DFT results

Formula & System & Theory & Remark & Result \\
\hline
Si(110) covered with hydrogen except at the reacting site & band of the antisymmetric stretch of H bonded to two Si (one mode per cell) at the reacting site after the step SiH3* → SiH* + H2(g) (at two bonded surface atoms (Ge-SiH3 and Ge-H)), 1.3 nm² cell & r²SCAN+rVV10 & not checked against measurements; this method's intensities are noisy on Si and Ge, and weak ones by twofold or more; the product may have lower forms & infrared intensity (per cell, field normal to the surface) 63 km/mol \\
(0001)-oriented β-Si$_{3}$N$_{4}$ with 6.0 NH$_{2}$ and 6.0 NH surface species per nm² & band of the bend of NH bonded to two Si (one mode per cell) at the reacting site after the step N-MoF5* + NH3 → N-MoF4(NH2)* + HF (earlier: MoF6 binds at N-H and loses F as HF; one surface proton had also moved), 1.5 nm² cell & r²SCAN+rVV10 & not checked against measurements; the product may have lower forms & infrared intensity (per cell, field normal to the surface) 1.8 km/mol \\
amorphous SiO$_{2}$ with a surface OH density of 4.1 nm⁻² & band of the scissor of CH2 bonded to two C (mixed with the antisymmetric deformation of CH3 bonded to C; one mode per cell) at the reacting site after the step O-H* + Si(nPr)Cl3 → O-Si(nPr)Cl2* + HCl, 1.5 nm² cell & DFT-PBEsol & not checked against measurements; one small patch, and a learned potential made the glass; the product may have lower forms; rough, from few k-points & infrared intensity (per cell, summed over both in-plane directions) 2.0 km/mol \\